Relaxed structures from a DFT study of interstitial C at the 1/2⟨110⟩ edge dislocation in Ag (Fm-3m)

They can include metastable forms and reference structures, such as a clean host or a free molecule. Learned potentials proposed many of the starting structures, and made any amorphous part.

The defect in the dipole's cell (Ag744C), relaxed in PBEsol with the first 498 atoms held:
745
Lattice="44.7243 0 0 0.0742 28.0606 2.4825 0 0 9.93" pbc="T T T"
Ag 2.851 1.278 0.74
Ag 5.831 1.37 0.713
Ag 8.823 1.406 0.7
Ag 11.834 1.407 0.698
Ag 14.84 1.382 0.706
Ag 21.371 8.113 0.733
Ag 32.713 0.858 0.827
Ag 35.686 0.871 0.828
Ag 38.652 0.923 0.821
Ag 41.619 1.02 0.801
Ag 44.594 1.149 0.772
Ag 2.205 8.219 0.763
Ag 18.615 8.267 0.823
Ag 4.942 8.344 0.886
Ag 15.89 8.344 0.969
Ag 7.666 8.354 1.034
Ag 10.408 8.318 1.119
Ag 13.159 8.323 1.093
Ag 7.291 3.689 1.427
Ag 10.323 3.689 1.405
Ag 13.361 3.683 1.412
Ag 16.388 3.652 1.448
Ag 1.283 3.509 1.516
Ag 4.277 3.631 1.471
Ag 28.517 10.221 1.529
Ag 31.339 10.193 1.513
Ag 34.165 10.188 1.512
Ag 36.99 10.206 1.524
Ag 39.812 10.262 1.542
Ag 31.247 3.175 1.585
Ag 34.188 3.17 1.587
Ag 37.128 3.201 1.586
Ag 40.073 3.27 1.574
Ag 43.03 3.377 1.551
Ag 42.62 10.367 1.566
Ag 0.684 10.513 1.605
Ag 39.712 17.345 1.584
Ag 3.462 10.659 1.667
Ag 6.243 10.733 1.748
Ag 17.342 10.686 1.708
Ag 42.49 17.479 1.653
Ag 0.55 17.631 1.697
Ag 3.353 17.748 1.724
Ag 6.171 17.817 1.743
Ag 9.02 10.729 1.817
Ag 11.79 10.718 1.832
Ag 14.562 10.723 1.789
Ag 8.997 17.844 1.758
Ag 11.822 17.844 1.761
Ag 8.808 5.973 2.09
Ag 11.844 5.965 2.076
Ag 14.892 5.957 2.115
Ag 17.975 5.896 2.209
Ag 5.738 5.956 2.161
Ag 35.52 19.691 2.205
Ag 41.464 5.625 2.344
Ag 23.972 5.651 2.331
Ag 44.409 5.737 2.311
Ag 21.005 5.773 2.288
Ag 2.676 5.865 2.253
Ag 32.761 12.556 2.338
Ag 38.246 19.675 2.345
Ag 29.819 5.511 2.363
Ag 32.726 5.492 2.366
Ag 35.631 5.503 2.367
Ag 38.542 5.545 2.361
Ag 26.904 5.562 2.354
Ag 35.565 12.558 2.35
Ag 38.371 12.588 2.378
Ag 41.173 12.672 2.41
Ag 43.964 12.809 2.443
Ag 7.437 27.154 2.445
Ag 10.408 27.176 2.444
Ag 13.383 27.163 2.445
Ag 2.026 12.96 2.481
Ag 4.818 13.067 2.527
Ag 40.976 19.775 2.482
Ag 40.269 26.726 2.541
Ag 43.249 26.849 2.509
Ag 1.503 26.981 2.479
Ag 4.472 27.089 2.455
Ag 7.614 13.105 2.576
Ag 10.404 13.104 2.605
Ag 13.193 13.098 2.594
Ag 43.745 19.926 2.555
Ag 1.839 20.052 2.575
Ag 4.688 20.14 2.578
Ag 7.549 20.188 2.581
Ag 10.413 20.203 2.584
Ag 34.289 26.625 2.573
Ag 37.287 26.649 2.564
Ag 1.36 1.215 3.238
Ag 4.34 1.331 3.207
Ag 7.325 1.394 3.187
Ag 10.328 1.41 3.181
Ag 13.339 1.399 3.183
Ag 31.307 7.837 3.17
Ag 34.17 7.833 3.171
Ag 25.595 7.933 3.179
Ag 28.447 7.867 3.174
Ag 37.033 7.854 3.174
Ag 39.893 7.911 3.177
Ag 22.768 8.042 3.195
Ag 42.737 8.008 3.181
Ag 0.821 8.142 3.21
Ag 34.161 14.929 3.153
Ag 36.953 14.933 3.188
Ag 39.749 14.986 3.238
Ag 34.2 0.86 3.31
Ag 37.169 0.891 3.308
Ag 40.134 0.966 3.295
Ag 43.105 1.082 3.269
Ag 19.987 8.192 3.252
Ag 3.578 8.291 3.299
Ag 42.539 15.107 3.282
Ag 0.601 15.26 3.319
Ag 17.251 8.322 3.375
Ag 6.304 8.363 3.445
Ag 3.395 15.386 3.351
Ag 6.198 15.457 3.383
Ag 9.004 15.478 3.409
Ag 11.808 15.476 3.415
Ag 0.195 22.325 3.434
Ag 3.134 22.431 3.405
Ag 6.052 22.502 3.391
Ag 8.961 22.537 3.387
Ag 11.866 22.54 3.388
Ag 14.527 8.338 3.522
Ag 41.941 22.197 3.485
Ag 9.034 8.334 3.572
Ag 11.785 8.315 3.603
Ag 38.895 22.092 3.571
Ag 35.819 22.06 3.653
Ag 5.781 3.67 3.93
Ag 8.806 3.692 3.894
Ag 11.843 3.686 3.887
Ag 14.876 3.675 3.91
Ag 35.542 17.3 3.949
Ag 41.549 3.32 4.047
Ag 44.516 3.442 4.017
Ag 2.778 3.575 3.977
Ag 17.894 3.609 3.955
Ag 27.108 10.249 4.022
Ag 29.928 10.204 4.002
Ag 32.752 10.188 3.993
Ag 35.578 10.193 3.999
Ag 38.402 10.228 4.015
Ag 41.218 10.309 4.035
Ag 38.321 17.31 4.025
Ag 29.776 3.19 4.066
Ag 32.718 3.168 4.068
Ag 35.658 3.181 4.069
Ag 38.599 3.23 4.064
Ag 44.016 10.436 4.065
Ag 2.073 10.59 4.115
Ag 41.101 17.405 4.104
Ag 18.733 10.634 4.151
Ag 4.852 10.708 4.189
Ag 15.952 10.715 4.233
Ag 43.88 17.557 4.16
Ag 1.949 17.695 4.195
Ag 4.76 17.789 4.216
Ag 7.584 17.835 4.234
Ag 10.41 17.846 4.244
Ag 43.327 24.556 4.23
Ag 1.575 24.684 4.197
Ag 4.529 24.784 4.176
Ag 7.472 24.844 4.168
Ag 10.412 24.866 4.168
Ag 7.633 10.738 4.27
Ag 10.406 10.721 4.314
Ag 13.175 10.72 4.3
Ag 37.328 24.352 4.319
Ag 40.337 24.427 4.273
Ag 16.433 5.937 4.64
Ag 7.278 5.972 4.6
Ag 10.327 5.968 4.559
Ag 13.363 5.963 4.571
Ag 19.499 5.839 4.736
Ag 4.199 5.92 4.693
Ag 28.363 5.532 4.842
Ag 31.273 5.498 4.847
Ag 34.178 5.494 4.849
Ag 37.086 5.52 4.848
Ag 25.441 5.602 4.827
Ag 40.001 5.581 4.837
Ag 22.495 5.708 4.795
Ag 42.932 5.678 4.812
Ag 1.173 5.801 4.769
Ag 31.359 12.56 4.825
Ag 34.163 12.555 4.823
Ag 36.968 12.568 4.845
Ag 36.885 19.673 4.752
Ag 39.773 12.623 4.877
Ag 42.57 12.736 4.909
Ag 0.633 12.886 4.944
Ag 39.609 19.711 4.902
Ag 2.988 27.04 4.948
Ag 5.954 27.127 4.931
Ag 8.922 27.17 4.926
Ag 11.896 27.174 4.927
Ag 3.421 13.022 4.986
Ag 6.216 13.094 5.035
Ag 42.354 19.851 5.01
Ag 38.779 26.68 5.037
Ag 41.759 26.784 5.008
Ag 44.739 26.916 4.976
Ag 9.01 13.107 5.078
Ag 11.798 13.101 5.087
Ag 14.588 13.092 5.058
Ag 0.425 19.994 5.052
Ag 3.261 20.101 5.06
Ag 6.118 20.168 5.062
Ag 8.981 20.199 5.065
Ag 11.844 20.201 5.067
Ag 35.791 26.632 5.053
Ag 35.556 14.927 5.65
Ag 44.594 1.149 5.736
Ag 2.851 1.278 5.705
Ag 5.831 1.37 5.678
Ag 8.823 1.406 5.665
Ag 11.834 1.407 5.663
Ag 14.84 1.382 5.671
Ag 29.877 7.848 5.654
Ag 32.739 7.832 5.652
Ag 35.602 7.84 5.655
Ag 27.019 7.895 5.659
Ag 38.464 7.878 5.658
Ag 24.177 7.982 5.667
Ag 41.318 7.954 5.66
Ag 21.371 8.113 5.698
Ag 44.147 8.07 5.673
Ag 2.206 8.219 5.728
Ag 38.352 14.95 5.695
Ag 41.145 15.039 5.744
Ag 32.713 0.858 5.792
Ag 35.686 0.87 5.793
Ag 38.651 0.923 5.786
Ag 41.619 1.02 5.766
Ag 18.615 8.267 5.788
Ag 43.932 15.184 5.784
Ag 1.997 15.329 5.818
Ag 4.796 15.429 5.849
Ag 4.942 8.344 5.851
Ag 15.89 8.344 5.934
Ag 7.601 15.472 5.88
Ag 10.407 15.479 5.898
Ag 13.21 15.471 5.89
Ag 43.437 22.262 5.939
Ag 1.668 22.382 5.9
Ag 4.594 22.471 5.879
Ag 7.507 22.523 5.871
Ag 10.414 22.542 5.87
Ag 7.666 8.354 5.999
Ag 40.428 22.137 6.005
Ag 10.408 8.318 6.084
Ag 13.159 8.323 6.058
Ag 37.353 22.067 6.1
Ag 4.277 3.631 6.436
Ag 7.291 3.689 6.392
Ag 10.324 3.689 6.37
Ag 13.361 3.683 6.378
Ag 16.388 3.652 6.413
Ag 40.073 3.27 6.54
Ag 43.03 3.377 6.516
Ag 1.283 3.509 6.481
Ag 28.517 10.221 6.494
Ag 31.34 10.193 6.478
Ag 34.165 10.188 6.477
Ag 36.99 10.206 6.489
Ag 39.812 10.262 6.507
Ag 42.62 10.367 6.531
Ag 36.931 17.296 6.466
Ag 39.712 17.345 6.549
Ag 31.247 3.175 6.55
Ag 34.188 3.17 6.552
Ag 37.128 3.201 6.55
Ag 0.684 10.512 6.57
Ag 3.462 10.659 6.632
Ag 42.49 17.479 6.618
Ag 8.942 24.859 6.65
Ag 6.243 10.733 6.713
Ag 17.343 10.687 6.673
Ag 0.55 17.631 6.662
Ag 3.353 17.748 6.689
Ag 6.171 17.817 6.708
Ag 8.997 17.844 6.723
Ag 11.822 17.844 6.725
Ag 41.834 24.489 6.733
Ag 0.092 24.622 6.695
Ag 3.054 24.738 6.667
Ag 6.001 24.819 6.653
Ag 11.883 24.864 6.651
Ag 9.02 10.73 6.781
Ag 11.79 10.718 6.797
Ag 14.563 10.723 6.754
Ag 35.816 24.342 6.819
Ag 38.835 24.379 6.779
Ag 11.843 5.965 7.041
Ag 5.738 5.956 7.126
Ag 8.807 5.973 7.055
Ag 14.893 5.957 7.08
Ag 2.676 5.865 7.218
Ag 17.974 5.896 7.174
Ag 35.52 19.691 7.17
Ag 29.819 5.511 7.328
Ag 32.726 5.492 7.331
Ag 35.631 5.503 7.332
Ag 38.542 5.546 7.326
Ag 26.904 5.562 7.319
Ag 41.464 5.625 7.309
Ag 23.972 5.651 7.296
Ag 44.409 5.737 7.276
Ag 21.005 5.773 7.252
Ag 32.761 12.556 7.303
Ag 35.565 12.558 7.314
Ag 38.371 12.589 7.343
Ag 38.246 19.675 7.31
Ag 41.173 12.673 7.375
Ag 43.964 12.809 7.408
Ag 2.026 12.96 7.446
Ag 40.976 19.775 7.447
Ag 1.503 26.981 7.444
Ag 4.472 27.089 7.42
Ag 7.437 27.154 7.41
Ag 10.408 27.176 7.409
Ag 13.383 27.163 7.411
Ag 4.818 13.067 7.492
Ag 7.614 13.105 7.541
Ag 43.745 19.926 7.52
Ag 1.839 20.052 7.54
Ag 4.688 20.14 7.543
Ag 7.549 20.188 7.546
Ag 10.413 20.203 7.549
Ag 34.289 26.625 7.538
Ag 37.287 26.649 7.529
Ag 40.269 26.726 7.506
Ag 43.249 26.849 7.474
Ag 10.404 13.104 7.57
Ag 13.192 13.098 7.559
Ag 10.327 1.41 8.146
Ag 13.339 1.398 8.148
Ag 31.307 7.837 8.135
Ag 34.17 7.833 8.136
Ag 25.595 7.933 8.144
Ag 28.447 7.867 8.139
Ag 37.033 7.854 8.139
Ag 39.893 7.911 8.141
Ag 42.737 8.008 8.146
Ag 34.161 14.929 8.118
Ag 43.105 1.082 8.234
Ag 1.36 1.215 8.203
Ag 4.34 1.331 8.172
Ag 7.325 1.394 8.152
Ag 22.768 8.043 8.16
Ag 0.821 8.142 8.175
Ag 19.987 8.192 8.217
Ag 36.954 14.932 8.153
Ag 39.749 14.986 8.203
Ag 42.539 15.107 8.247
Ag 34.2 0.86 8.275
Ag 37.169 0.891 8.273
Ag 40.134 0.966 8.26
Ag 3.578 8.291 8.264
Ag 17.251 8.322 8.34
Ag 0.601 15.26 8.284
Ag 3.395 15.386 8.316
Ag 6.198 15.457 8.348
Ag 6.304 8.363 8.41
Ag 9.004 15.478 8.374
Ag 11.808 15.476 8.38
Ag 41.941 22.198 8.45
Ag 0.196 22.325 8.399
Ag 3.134 22.43 8.37
Ag 6.052 22.502 8.356
Ag 8.961 22.537 8.352
Ag 11.866 22.54 8.353
Ag 9.034 8.333 8.537
Ag 14.527 8.338 8.487
Ag 38.895 22.092 8.536
Ag 11.785 8.315 8.568
Ag 35.819 22.06 8.618
Ag 2.778 3.575 8.942
Ag 17.894 3.609 8.92
Ag 5.782 3.67 8.895
Ag 8.805 3.692 8.86
Ag 11.843 3.686 8.852
Ag 14.877 3.675 8.874
Ag 35.542 17.3 8.913
Ag 29.776 3.19 9.031
Ag 32.718 3.168 9.033
Ag 35.658 3.181 9.034
Ag 38.599 3.23 9.029
Ag 41.55 3.319 9.012
Ag 44.516 3.442 8.982
Ag 27.108 10.249 8.987
Ag 29.928 10.204 8.967
Ag 32.752 10.188 8.958
Ag 35.578 10.193 8.964
Ag 38.402 10.228 8.98
Ag 41.218 10.309 9
Ag 44.016 10.436 9.03
Ag 38.321 17.309 8.989
Ag 2.073 10.59 9.08
Ag 18.732 10.634 9.116
Ag 41.101 17.405 9.068
Ag 43.88 17.557 9.124
Ag 4.529 24.783 9.141
Ag 7.472 24.844 9.133
Ag 10.413 24.866 9.133
Ag 4.852 10.708 9.154
Ag 7.633 10.737 9.235
Ag 15.952 10.715 9.198
Ag 1.949 17.695 9.159
Ag 4.761 17.789 9.18
Ag 7.584 17.835 9.198
Ag 10.41 17.847 9.208
Ag 40.337 24.427 9.238
Ag 43.327 24.556 9.195
Ag 1.575 24.684 9.162
Ag 10.405 10.721 9.279
Ag 13.175 10.721 9.265
Ag 37.328 24.352 9.284
Ag 10.328 5.968 9.524
Ag 13.363 5.963 9.535
Ag 16.434 5.937 9.606
Ag 7.278 5.973 9.566
Ag 1.173 5.801 9.734
Ag 19.5 5.839 9.701
Ag 4.199 5.92 9.658
Ag 36.885 19.673 9.716
Ag 28.363 5.532 9.807
Ag 31.273 5.498 9.812
Ag 34.178 5.494 9.814
Ag 37.086 5.52 9.813
Ag 25.441 5.602 9.792
Ag 40.001 5.581 9.802
Ag 22.495 5.708 9.76
Ag 42.932 5.678 9.777
Ag 31.36 12.56 9.79
Ag 34.163 12.555 9.788
Ag 36.968 12.568 9.81
Ag 39.773 12.623 9.842
Ag 42.57 12.736 9.874
Ag 0.633 12.886 9.909
Ag 39.609 19.711 9.866
Ag 44.739 26.916 9.94
Ag 2.988 27.04 9.912
Ag 5.954 27.127 9.895
Ag 8.921 27.17 9.89
Ag 11.896 27.174 9.892
Ag 3.421 13.022 9.951
Ag 6.216 13.094 10
Ag 9.01 13.106 10.043
Ag 14.588 13.092 10.023
Ag 42.354 19.851 9.974
Ag 0.425 19.994 10.016
Ag 3.261 20.101 10.024
Ag 6.118 20.168 10.026
Ag 8.981 20.199 10.029
Ag 11.844 20.201 10.031
Ag 35.791 26.632 10.017
Ag 38.779 26.68 10.001
Ag 41.759 26.784 9.972
Ag 11.798 13.101 10.052
Ag 29.877 7.848 10.619
Ag 32.739 7.832 10.617
Ag 35.602 7.84 10.62
Ag 27.019 7.895 10.624
Ag 38.464 7.878 10.623
Ag 24.177 7.982 10.632
Ag 41.318 7.954 10.625
Ag 44.147 8.07 10.638
Ag 35.557 14.928 10.613
Ag 38.352 14.95 10.66
Ag 41.145 15.039 10.708
Ag 43.932 15.184 10.748
Ag 1.997 15.329 10.782
Ag 4.796 15.429 10.813
Ag 7.601 15.472 10.844
Ag 4.595 22.471 10.843
Ag 7.507 22.523 10.835
Ag 10.414 22.542 10.834
Ag 10.406 15.479 10.862
Ag 13.21 15.471 10.854
Ag 43.437 22.262 10.903
Ag 1.668 22.382 10.864
Ag 40.428 22.137 10.969
Ag 37.354 22.067 11.065
Ag 36.93 17.296 11.43
Ag 3.054 24.739 11.631
Ag 6.002 24.819 11.617
Ag 8.943 24.859 11.614
Ag 11.883 24.864 11.615
Ag 38.835 24.379 11.743
Ag 41.834 24.489 11.697
Ag 0.092 24.622 11.659
Ag 35.816 24.342 11.783
Ag 17.824 1.318 0.728
Ag 26.764 0.943 0.813
Ag 29.743 0.888 0.828
Ag 23.798 1.05 0.787
Ag 20.82 1.189 0.752
Ag 22.388 3.415 1.536
Ag 19.399 3.55 1.495
Ag 28.301 3.214 1.58
Ag 25.352 3.295 1.566
Ag 25.702 10.282 1.554
Ag 22.902 10.399 1.586
Ag 20.12 10.557 1.635
Ag 25.85 17.32 1.585
Ag 23.049 17.465 1.655
Ag 20.262 17.663 1.694
Ag 14.643 17.822 1.742
Ag 17.458 17.769 1.717
Ag 32.779 19.716 2.15
Ag 30.037 19.706 2.205
Ag 27.321 19.694 2.339
Ag 27.157 12.604 2.387
Ag 29.959 12.571 2.353
Ag 24.356 12.689 2.425
Ag 21.565 12.84 2.458
Ag 18.779 12.994 2.497
Ag 24.617 19.643 2.529
Ag 25.291 26.741 2.527
Ag 22.315 26.88 2.487
Ag 19.311 27.037 2.469
Ag 16.347 27.12 2.45
Ag 15.985 13.077 2.55
Ag 21.778 19.955 2.552
Ag 18.97 20.083 2.565
Ag 13.27 20.192 2.58
Ag 16.125 20.155 2.573
Ag 31.288 26.637 2.578
Ag 28.294 26.678 2.568
Ag 22.309 1.121 3.25
Ag 19.323 1.254 3.22
Ag 16.333 1.356 3.198
Ag 31.374 14.935 3.154
Ag 25.789 14.988 3.25
Ag 28.581 14.954 3.19
Ag 28.256 0.912 3.306
Ag 31.231 0.87 3.311
Ag 25.282 0.993 3.286
Ag 22.995 15.119 3.292
Ag 20.211 15.291 3.322
Ag 17.415 15.408 3.354
Ag 14.611 15.458 3.392
Ag 20.611 22.377 3.429
Ag 14.767 22.516 3.388
Ag 17.676 22.46 3.394
Ag 26.761 22.115 3.64
Ag 23.703 22.243 3.583
Ag 29.77 22.076 3.666
Ag 32.789 22.066 3.68
Ag 29.999 17.317 3.948
Ag 32.771 17.314 3.92
Ag 23.872 3.349 4.037
Ag 20.895 3.482 3.998
Ag 27.219 17.337 4.023
Ag 26.828 3.25 4.057
Ag 24.3 10.335 4.053
Ag 21.51 10.478 4.091
Ag 24.445 17.38 4.135
Ag 21.658 17.585 4.16
Ag 18.865 17.724 4.186
Ag 13.234 17.835 4.235
Ag 16.055 17.801 4.212
Ag 22.232 24.591 4.211
Ag 19.238 24.728 4.182
Ag 16.289 24.81 4.175
Ag 13.349 24.855 4.169
Ag 28.272 24.387 4.335
Ag 25.262 24.465 4.282
Ag 34.305 24.343 4.35
Ag 31.281 24.355 4.358
Ag 31.4 19.714 4.648
Ag 34.151 19.706 4.647
Ag 28.662 19.701 4.753
Ag 25.754 12.642 4.892
Ag 28.556 12.586 4.851
Ag 22.96 12.765 4.926
Ag 25.942 19.725 4.926
Ag 14.866 27.145 4.93
Ag 17.834 27.075 4.941
Ag 20.174 12.927 4.96
Ag 17.382 13.045 5.005
Ag 23.182 19.859 5.02
Ag 20.383 20.025 5.039
Ag 17.546 20.123 5.049
Ag 26.796 26.712 5.035
Ag 23.806 26.814 4.99
Ag 20.818 26.957 4.95
Ag 14.696 20.177 5.058
Ag 32.792 26.629 5.06
Ag 29.792 26.654 5.06
Ag 29.98 14.939 5.65
Ag 32.768 14.931 5.631
Ag 20.817 1.191 5.717
Ag 17.83 1.31 5.688
Ag 27.185 14.974 5.698
Ag 26.766 0.943 5.779
Ag 29.741 0.884 5.792
Ag 23.797 1.048 5.756
Ag 24.391 15.05 5.764
Ag 21.604 15.216 5.791
Ag 18.813 15.358 5.818
Ag 16.012 15.437 5.857
Ag 22.119 22.297 5.941
Ag 19.14 22.412 5.872
Ag 13.315 22.532 5.869
Ag 16.22 22.491 5.87
Ag 28.249 22.087 6.135
Ag 25.174 22.169 6.057
Ag 31.283 22.069 6.161
Ag 34.302 22.061 6.154
Ag 31.387 17.315 6.408
Ag 34.157 17.308 6.409
Ag 28.302 3.215 6.545
Ag 25.352 3.295 6.531
Ag 22.387 3.414 6.501
Ag 19.397 3.55 6.459
Ag 25.703 10.284 6.52
Ag 28.612 17.317 6.463
Ag 22.902 10.402 6.551
Ag 20.12 10.559 6.6
Ag 25.832 17.359 6.565
Ag 23.047 17.498 6.627
Ag 20.26 17.657 6.656
Ag 14.643 17.821 6.707
Ag 17.459 17.767 6.682
Ag 23.732 24.514 6.714
Ag 20.729 24.665 6.658
Ag 14.821 24.835 6.653
Ag 17.767 24.768 6.658
Ag 32.792 24.347 6.84
Ag 26.755 24.409 6.787
Ag 29.77 24.361 6.832
Ag 32.775 19.716 7.116
Ag 30.026 19.705 7.17
Ag 29.959 12.568 7.317
Ag 27.297 19.697 7.317
Ag 27.156 12.611 7.35
Ag 24.356 12.693 7.393
Ag 21.566 12.844 7.423
Ag 24.559 19.793 7.443
Ag 22.31 26.891 7.443
Ag 19.329 27.017 7.426
Ag 16.353 27.114 7.415
Ag 18.778 12.994 7.461
Ag 15.984 13.075 7.515
Ag 21.783 19.953 7.502
Ag 18.962 20.076 7.521
Ag 13.269 20.19 7.545
Ag 16.12 20.152 7.535
Ag 31.288 26.636 7.544
Ag 25.295 26.748 7.493
Ag 28.287 26.671 7.531
Ag 31.376 14.933 8.117
Ag 22.31 1.12 8.219
Ag 19.321 1.26 8.187
Ag 16.336 1.354 8.159
Ag 28.586 14.948 8.153
Ag 25.789 15.002 8.213
Ag 28.253 0.91 8.27
Ag 31.227 0.867 8.274
Ag 25.283 0.991 8.251
Ag 22.995 15.128 8.257
Ag 20.208 15.289 8.285
Ag 17.413 15.406 8.32
Ag 20.58 22.365 8.339
Ag 17.668 22.454 8.349
Ag 14.61 15.457 8.358
Ag 14.764 22.514 8.351
Ag 23.618 22.239 8.454
Ag 26.709 22.115 8.56
Ag 29.771 22.073 8.63
Ag 32.793 22.066 8.645
Ag 30.004 17.312 8.91
Ag 32.773 17.314 8.884
Ag 26.829 3.25 9.022
Ag 23.873 3.35 9.001
Ag 20.896 3.483 8.964
Ag 24.3 10.334 9.017
Ag 27.227 17.323 8.992
Ag 21.509 10.477 9.055
Ag 24.438 17.415 9.075
Ag 21.654 17.579 9.12
Ag 22.209 24.622 9.142
Ag 19.244 24.721 9.144
Ag 16.293 24.806 9.136
Ag 13.352 24.854 9.134
Ag 18.862 17.72 9.154
Ag 13.231 17.835 9.2
Ag 16.051 17.798 9.177
Ag 25.238 24.449 9.232
Ag 34.305 24.344 9.315
Ag 28.257 24.374 9.293
Ag 31.279 24.353 9.321
Ag 31.399 19.715 9.611
Ag 34.151 19.706 9.611
Ag 28.662 19.696 9.717
Ag 28.56 12.58 9.814
Ag 25.756 12.64 9.854
Ag 22.959 12.762 9.889
Ag 20.172 12.924 9.924
Ag 25.936 19.708 9.856
Ag 23.167 19.852 9.934
Ag 20.813 26.971 9.918
Ag 14.869 27.144 9.893
Ag 17.84 27.072 9.901
Ag 17.381 13.044 9.97
Ag 20.359 20.024 9.99
Ag 17.541 20.122 10.014
Ag 14.696 20.176 10.023
Ag 29.783 26.647 10.022
Ag 32.789 26.628 10.025
Ag 26.788 26.705 9.995
Ag 23.803 26.807 9.959
Ag 29.983 14.937 10.614
Ag 32.769 14.931 10.595
Ag 24.392 15.045 10.717
Ag 27.193 14.956 10.662
Ag 21.6 15.208 10.753
Ag 16.012 15.438 10.822
Ag 18.811 15.358 10.785
Ag 19.093 22.426 10.845
Ag 21.929 22.39 10.798
Ag 13.312 22.532 10.835
Ag 16.208 22.493 10.835
Ag 25.291 22.169 11.022
Ag 28.251 22.094 11.086
Ag 31.281 22.071 11.123
Ag 34.302 22.061 11.12
Ag 28.623 17.311 11.425
Ag 31.39 17.315 11.374
Ag 34.158 17.308 11.375
C 23.445 21.206 11.635
Ag 20.692 24.705 11.646
Ag 14.817 24.837 11.617
Ag 17.749 24.781 11.627
Ag 23.718 24.497 11.675
Ag 32.793 24.348 11.805
Ag 26.77 24.421 11.758
Ag 29.776 24.365 11.795
